Simulation summary

At the PBEsol+SOC level, L21 MnCo$_2$Sb shows a density of states within about 0.2 eV of the Fermi energy of 0.596 states/eV per atom, a max. atomic spin moment m$_s$ of 3.434 μB and a maximum magnitude of the site-projected orbital moment of 0.049 μB.
According to HSE06, Y3RuNi2 (space group P4/mmm) has a density of states within about 0.2 eV of the Fermi energy of 0.469 states/eV per atom, a G$_H$ of 39.52 GPa, an E$_{VRH}$ of 104.2 GPa, a C$_{11}$ of 171.7 GPa, a C$_{12}$ of 44.59 GPa and a C$_{13}$ of 71.31 GPa.
According to HSE06, HfZr3C4 (space group Cmmm) has a density of states within about 0.2 eV of the Fermi energy of 0.101 states/eV per atom.
At the HSE06 level, tetragonal CaCo$_2$Si$_2$N (space group I4/mmm) shows a density of states within about 0.2 eV of the Fermi energy of 0.446 states/eV per atom, a G$_H$ of 53.84 GPa, an E$_{VRH}$ of 144.9 GPa, a C$_{11}$ of 173.0 GPa, a C$_{12}$ of 125.3 GPa and a C$_{13}$ of 147.9 GPa.
According to r2SCAN, tetragonal LaGa$_6$ (space group P4/mmm) has a density of states within about 0.2 eV of the Fermi energy of 0.187 states/eV per atom.
At the PBEsol level, orthorhombic Cu$_3$In$_4$ (space group Cmmm) (using the Rh$_3$In$_4$ cell parameters) shows a density of states within about 0.2 eV of the Fermi energy of 0.327 states/eV per atom.
According to r2SCAN+rVV10, Pt2Se3Te (space group P3m1) has a density of states within about 0.2 eV of the Fermi energy of 0.256 states/eV per atom.
According to r2SCAN, rhombohedral Ba$_2$Cd$_3$Ag (space group R$\bar{3}$m) (using the Ba$_2$Mg$_3$Ag cell parameters) has a density of states within about 0.2 eV of the Fermi energy of 0.838 states/eV per atom, a directionally averaged bare plasma frequency of 4.036 eV, a ħω_p,ab of 4.201 eV, a c-axis Drude plasma frequency of 3.685 eV, a bulk resistivity × MFP, directional mean of 14.76 10⁻¹⁶ Ω m² and an in-plane ρ$_0$ × λ (⊥ c) of 13.38 10⁻¹⁶ Ω m².
At the r2SCAN-L level, rock-salt scandium monosulfide (space group Fm$\bar{3}$m) (+3.6% uniaxial deformation along [110]) shows a density of states within about 0.2 eV of the Fermi energy of 0.543 states/eV per atom, an average Fermi velocity of 6.865 10⁵ m/s, a strain energy E$_s$ of 8.259 meV per atom and a uniaxial stress (tension positive) of 4.141 GPa.
According to HSE06, L12 zirconium trialuminide (space group Pm$\bar{3}$m) has a density of states within about 0.2 eV of the Fermi energy of 0.463 states/eV per atom and an average Fermi velocity of 7.238 10⁵ m/s.
At the HSE12s level, hcp silver (under +6.75% shear between [0001] and [11$\bar{2}$0]) shows a density of states within about 0.2 eV of the Fermi energy of 0.252 states/eV per atom, an average Fermi velocity of 14.73 10⁵ m/s, a strain energy E$_s$ of 4.944 meV per atom and a τ of 1.569 GPa.
At the r2SCAN level, trigonal Cu$_2$Ga$_3$ (space group P$\bar{3}$m1) (uniaxial ε_[0001] = +2.25%, ε$_⊥$ = 0) shows a density of states within about 0.2 eV of the Fermi energy of 0.349 states/eV per atom, a strain energy E$_s$ of 4.051 meV per atom and a uniaxial stress (tension positive) of 3.388 GPa.